formula, space group, system, theory, remark, result
Br–Si–Si–OH dimers, -, -, "VASP (PBE, initial state)", -, O 1s shift -0.18 eV; Si 2p shift of the left atom 0.53 eV
"ZnTe, doped with 10^17.9 cm⁻³ P, grown at 650 °C with anion share 0.45", -, -, our DFT code (r2SCAN), an upper limit, log10 of the compensating charge per cm³ 12
NiS₂, "P3̄m1, No. 164", -, r²SCAN, -, magnetic moment 0.00 μB/atom
CsLi₄GaO₄, "C222, No. 21", -, "the learned potential PET-MAD, at its own relaxed structure and not DFT's", -, "volume in a learned potential, at its own relaxed structure 12.25 Å³ per atom; formation energy in a learned potential, at its own relaxed structures -1.965 eV per atom; energy above rivals in a learned potential, at its own relaxed structures 56 meV per atom"
KTh₂Si₆, "P6/mmm, No. 191", -, GGA-PBE, -, formation energy -0.33 eV/atom
ScAlGe, "Cmcm, No. 63", -, r²SCAN, -, volume 17.9 Å³/atom
Tl₂ZnSe₂, "P4̄m2, No. 115", -, HSE06+D3, -, volume 25.8 Å³/atom
Ag-doped SnS (10^15 cm⁻³) grown at 500 °C with an anion share of 1, -, -, HSE (33% exact exchange) defect energies in mass action, -, log10 of the holes per cm³ 19.13; log10 of the compensating charge per cm³ 13.45; supersaturation -0.859 eV
LiBiO3, R-3, -, r2SCAN+rVV10, -, density 7.20 g/cm³; energy above competing phases 52 meV/atom; cohesive energy 3.89 eV/atom
Nb-doped (10^20.7 cm⁻³) WS₂ alloyed with 17% WSe₂ and grown at 1000 °C with an anion share of 0.9, -, -, VASP (PBEsol with hybrid band edges), an upper limit, log10 of the compensating charge per cm³ 12
Rb₂CaZnH₆, "Fm3̄m, No. 225", -, r²SCAN, -, volume 14.7 Å³/atom
SrSnAs₂, "P2/m, No. 10", -, r2SCAN+rVV10, -, formation energy -0.60 eV/atom
B₄O₅Cl₂, "C2, No. 5", -, HSE, -, computed least direct gap 7.19 eV
Sb₂TeS₂, "Pnma, No. 62", -, r2SCAN+rVV10, -, density 5.23 g/cm³; energy above competing phases 34 meV/atom; cohesive energy 3.07 eV/atom
CsPt2P2, I4/mmm, (101) surface, r2SCAN+rVV10, perhaps lowered by a distortion, surface energy 0.50 J/m2
Σ5(210) symmetric tilt grain boundary of Cu doped with S, -, -, our DFT code (PBE), -, work of separation 1.82 J/m²; segregation energy -1.24 eV per solute; segregation energy of the least bound solute -1.24 eV; boundary expansion 0.794 Å
PbCl2-type BaBrCl, -, -, HSE, -, computed band gap 5.61 eV
CsCaP, "P6₃/mmc, No. 194", -, r2SCAN+rVV10, -, formation energy -0.75 eV/atom
CuGaSnSe4, I-4, "(100) surface, against: TiO2", "HSE06, with the vacuum from r2SCAN+rVV10", -, ionisation energy by HSE06 6.33 eV; electron affinity by HSE06 4.92 eV
SrCaSi, "Pnma, No. 62", -, HSE, -, computed least direct gap 0.86 eV
Na₃RhCl₆, "P3̄1c, No. 163", -, r²SCAN, -, computed band gap 2.23 eV
(100) Pd₄P surface, "P4̄2₁c, No. 114", -, r²SCAN, perhaps lowered by a distortion, surface energy 1.47 J/m2
perovskite CsCaH₃, -, -, r²SCAN, -, computed band gap 3.64 eV
LaOS, Cmce, -, r²SCAN, -, magnetic moment 0.00 μB/atom
ThOI2, C2/m, -, r2SCAN+rVV10, -, density 6.15 g/cm³; energy above competing phases 47 meV/atom; cohesive energy 5.48 eV/atom
(101) LuPt₂Si₂ surface, "I4/mmm, No. 139", -, r2SCAN+rVV10, -, work function 3.79 eV
"OV⁰ in 3C-SiC at (+1, +1, −1)% strain", -, -, r2SCAN with broken-symmetry determinants, -, zero-spin state above the triplet 0.18 eV
Ca₃Be₂As₂S₂, "R3̄m, No. 166", -, HSE, -, computed band gap 1.51 eV
"Ge: germanium with 2 N and 1 Si added, in charge state +2, structure 273360", -, -, r²SCAN, -, energy from the start -0.82 eV
CsBi₂F₇, "Cmmm, No. 65", -, DD-r2SCANH with spin-orbit coupling, -, computed band gap 5.78 eV
carbon-doped GaAs grown at 550 °C and anion share 0.6 with a dopant concentration of 10^15.5 cm⁻³, -, -, VASP (PBEsol), an upper limit, log10 of the compensating charge per cm³ 12
alpha-CsCl, "Pm3̄m, No. 221", "ion: Cl, by: vacancy, directions: 3", "r2SCAN+rVV10 (on a learned potential's structures, which DFT didn't relax again where its forces were small, with any size correction from that potential's own relaxations)", -, migration barrier for Cl by vacancies in all three directions 0.48 eV